First-principles data

Crystal & Theory & Barrier to recombination [eV] & Pair relaxation volume ΔV$_{rel}$ [Å³] \\
\hline
Tl knocked out of InSb at +1% strain & VASP (LDA) & 0.560 & -18.6 \\